Computed values

intermetallic Fe3Pt4Al [P4/mmm] by DFT-r2SCAN => net magnetic moment 1.35 μB per atom
ordered Ga0.8Al0.2N [I-4m2] by DFT-r2SCAN => density 5.58 g/cm³, energy above competing phases 12 meV/atom, cohesive energy 4.73 eV/atom
rock salt RhN by DFT-r2SCAN (remark: the magnetic order is undecided) => net magnetic moment 0.09 μB per atom
Cu5Si (copper silicide) [P-62m], (0001) surface by DFT-r2SCAN => adsorption energy of whole NH3 in r2SCAN -0.59 eV
ordered Ag2Te0.5Se2.5 [I4/m] by r²SCAN+rVV10 => formation energy -0.08 eV per atom
C15b MgCu4Sn by DFT-r2SCAN => bulk modulus 116 GPa
Li18Ta17TcO36 [Cm], no spin by DFT-r2SCAN => computed band gap 1.02 eV
intermetallic Li2CdSn [Fm-3m] by r²SCAN+rVV10 => shear modulus 18 GPa, Young's modulus 48 GPa
Mn2CoGe (manganese cobalt germanide) [Imm2] by DFT-r2SCAN => shear modulus 43 GPa, Young's modulus 115 GPa
intermetallic La5Sn3 [P63/mcm] by r²SCAN+rVV10 => shear modulus 27 GPa, Young's modulus 69 GPa
ordered W0.875Mo0.125 [R-3m], (10-14) surface by DFT-PBEsol => surface energy 3.72 J/m²
Zr4In2N (zirconium indium nitride) [I41/amd] by DFT-r2SCAN => formation energy -0.83 eV per atom